Simulation summary

a-InGaZnO4 (low density, 4.75 g/cc), O atom (neighbours Ga at 1.82 Å (which has 4 O), In at 2.10 Å (4 O), In at 2.23 Å (5 O); 3.16 Å from the defect) at an O vacancy (charge +2; the missing O was bonded to 1 In and 2 Zn; nearest metals In at 2.3 Å, Zn at 2.5 Å, Zn at 2.8 Å, Ga at 3.2 Å and Ga at 3.4 Å) / r2SCAN with a full core hole (remark: such values missed their lab check; a learned potential made the glass) / defect-induced shift of the same atom's O K-edge onset: -0.89 eV / centre-of-gravity shift of the O K-edge absorption spectrum with respect to the same atom in the defect-free cell: -0.04 eV
rutile TiO2 with 1 Mg_Ti and 1 V_O per 8-f.u. cell, lowest arrangement found, (001) film at +2% biaxial strain, space group Cm / DD-PBE0 on r2SCAN+rVV10 geometries (remark: not checked against measurements) / theoretical electronic band gap: 3.76 eV
an intermediate of the gas-phase ligand exchange Pt(CH3)2(cod) + AlH3 → PtH(CH3)(cod) + AlH2(CH3), singlet, with both the old and the new bonds; cod: 1,5-cyclooctadiene / r2SCAN-D4//ωB97X-D3(BJ) (remark: not checked against measurements) / enthalpy relative to the separated reactants at 298 K: -91.7 kJ mol⁻¹
TiN(111) covered by 2/3 ML O + 1/3 ML OH, both on the N sites that continue the bulk lattice, C atom (bonded to 3 H and O; one of 4 alike) of intact adsorbed Hf(OMe)4, coverage 1.08 per nm² / r2SCAN on r2SCAN+rVV10 geometries (remark: an idealized termination; the hole is probably overscreened in this small cell) / Bader charge on core-ionised C, counting the hole's positive charge: -0.67 e / extra electrons in the adsorbate's Bader volumes with the core hole relative to the ground state (overestimate of charge transfer): 0.57
the gas-phase dissociative ionization e⁻ + ZrCpH3 → ZrH3 + Cp⁺ + 2 e⁻ / ωB97M-V//ωB97X-D3(BJ) (remark: not checked against measurements) / thermodynamic threshold energy at 0 K: 13.00 eV
amorphous In-Ga-Zn oxide (In:Ga:Zn = 4:2:3), O atom (bonded to 3 In and 1 Ga; 3.29 Å from the defect) at interstitial H (charge -1; as a hydroxyl; nearest metals Zn at 2.4 Å, Zn at 2.6 Å, Ga at 2.7 Å, In at 2.8 Å and In at 2.8 Å) / LAK on r2SCAN geometries (remark: such values missed their lab check; a learned potential made the glass; metals trap two of the electrons, and in HSE06 such forms are almost never as stable as charge +1) / oxygen-17 quadrupolar coupling C_Q: -2.89 MHz
cadmium atom replacing gallium in a free-standing GaSe monolayer / r2SCAN+rVV10 (remark: a lower bound, as the guest's own compounds aren't counted; not checked against measurements) / uncharged-defect formation energy (Ga-rich, μ_Cd from bulk hcp Cd): 1.25 eV / uncharged-defect formation energy (Se-rich, μ_Cd from bulk hcp Cd): -0.01 eV
Cl at the Σ7 (321)[-111] symmetric tilt grain boundary in fcc Ir, substituting for Ir 0.5 Å from the boundary plane, one solute atom per 0.83 nm² / DFT (r2SCAN) (remark: this method missed its lab check) / E_seg vs. substitutional solute in bulk Ir (E_seg < 0: segregation favored): -1.45 eV